Simulation summary

K2HgSnTe4 [I-42m] by HSE06 => phonon thermal conductivity along a at 300 K from the BTE with HSE06 force constants 0.33 W m⁻¹ K⁻¹, b-axis lattice thermal conductivity at 300 K (HSE06, phonon BTE) 0.33 W m⁻¹ K⁻¹, HSE06 lattice thermal conductivity κ_lat in the c direction at 300 K from the phonon Boltzmann equation 1.07 W m⁻¹ K⁻¹, phonon mean free path at which the normalized cumulative κL reaches 0.5 (BTE with HSE06, T = 300 K) 10.4 nm, isotropic average of κl at 300 K in the absence of isotopic disorder (HSE06 Boltzmann transport calculation) 0.58 W m⁻¹ K⁻¹, 4ph share of the total scattering rate of heat-carrying phonons at 300 K (HSE06 phonon BTE) 15.3 %
Zr3Y4O12 [P-1, triclinic] by HSE06 => phonon thermal conductivity along a at 300 K from the BTE with HSE06 force constants 6.11 W m⁻¹ K⁻¹, b-axis lattice thermal conductivity at 300 K (HSE06, phonon BTE) 7.02 W m⁻¹ K⁻¹, HSE06 lattice thermal conductivity κ_lat in the c direction at 300 K from the phonon Boltzmann equation 5.35 W m⁻¹ K⁻¹, phonon mean free path at which the normalized cumulative κL reaches 0.5 (BTE with HSE06, T = 300 K) 53.1 nm, isotropic average of κl at 300 K in the absence of isotopic disorder (HSE06 Boltzmann transport calculation) 6.23 W m⁻¹ K⁻¹, 4ph share of the total scattering rate of heat-carrying phonons at 300 K (HSE06 phonon BTE) 3.9 %
SrPo [Fm-3m] by HSE06 => phonon thermal conductivity along a at 300 K from the BTE with HSE06 force constants 5.60 W m⁻¹ K⁻¹, b-axis lattice thermal conductivity at 300 K (HSE06, phonon BTE) 5.60 W m⁻¹ K⁻¹, HSE06 lattice thermal conductivity κ_lat in the c direction at 300 K from the phonon Boltzmann equation 5.60 W m⁻¹ K⁻¹, phonon mean free path at which the normalized cumulative κL reaches 0.5 (BTE with HSE06, T = 300 K) 28.2 nm, isotropic average of κl at 300 K in the absence of isotopic disorder (HSE06 Boltzmann transport calculation) 5.61 W m⁻¹ K⁻¹, 4ph share of the total scattering rate of heat-carrying phonons at 300 K (HSE06 phonon BTE) 14.8 %
InHg2CuS4 [Pmn21, orthorhombic] by HSE06 => phonon thermal conductivity along a at 300 K from the BTE with HSE06 force constants 1.91 W m⁻¹ K⁻¹, b-axis lattice thermal conductivity at 300 K (HSE06, phonon BTE) 1.31 W m⁻¹ K⁻¹, HSE06 lattice thermal conductivity κ_lat in the c direction at 300 K from the phonon Boltzmann equation 1.44 W m⁻¹ K⁻¹, phonon mean free path at which the normalized cumulative κL reaches 0.5 (BTE with HSE06, T = 300 K) 50.0 nm, isotropic average of κl at 300 K in the absence of isotopic disorder (HSE06 Boltzmann transport calculation) 1.56 W m⁻¹ K⁻¹, 4ph share of the total scattering rate of heat-carrying phonons at 300 K (HSE06 phonon BTE) 31.6 %